DFT results

| compound | symmetry | system | functional | remark | result |
|---|---|---|---|---|---|
| monoclinic LuSbI6 | No. 5 | under biaxial strain of +1% in the (001) plane | HSE06+D3(BJ) | without LO-TO splitting | top zone-centre optical mode 164 1/cm |
| tetragonal PtAu4 | No. 87 | under biaxial strain of -0.75% in the (100) plane | hybrid DFT (HSE06) | - | electronic density of states near the Fermi level (within about 0.2 eV) 0.264 states/eV per atom; strain-induced change in total energy 0.885 meV/atom; average in-plane normal stress (+ tensile, − compressive) -1.111 GPa |
| LiHfIrSi | F-43m | - | DFT (PBEsol) | - | electron band mass 0.48 m0 |
| tetragonal Pd4Se | No. 114 | under biaxial strain of -3% in the (001) plane | r2SCAN+SOC | - | electronic density of states near the Fermi level (within about 0.2 eV) 0.458 states/eV per atom; strain-induced change in total energy 11.24 meV/atom; average in-plane normal stress (+ tensile, − compressive) -3.467 GPa |
| Ta10AgAu | C2/m | - | HSEsol | - | volume 17 Å³ per atom |
| trigonal Al2PAs | No. 156 | under biaxial strain of +2.4% in the (0001) plane | r2SCANh | - | volume 22 Å³ per atom |
| In2Al3PAs4 | I-4m2 | +1.2% shear strain between [001] and [100] | hybrid DFT (HSE06) | - | calculated Eg (direct) 1.784 eV |
| monoclinic RbK2Cu3Cl6 | No. 12 | - | DFT (PBEsol) | - | formation enthalpy -1.2 eV atom⁻¹ |
| tetragonal Lu2PdAg | No. 123 | - | rVV10 | - | formation enthalpy -0.6 eV atom⁻¹ |
| cubic MgK2ZnF6 | No. 225 | - | GAM | doubtful | harmonic mean of the directional hole effective masses 2.856 m0 |
| trigonal In2AlN2P | No. 156 | - | PET-OMat-S (machine-learned potential) | - | volume 17 Å³ per atom |
| tetragonal Ca2Ag3La | No. 123 | in the Ca2Mg3La lattice | DFT (PBEsol) | - | electronic density of states near the Fermi level (within about 0.2 eV) 0.806 states/eV per atom; intraband plasma frequency ωp (isotropic average) 4.093 eV; basal-plane Drude plasma energy ħω_p 4.159 eV; ħω_p,c 3.958 eV; product of resistivity and electron mean free path, averaged over directions 15.54 10⁻¹⁶ Ω m²; ab-plane ρ × λ 14.99 10⁻¹⁶ Ω m² |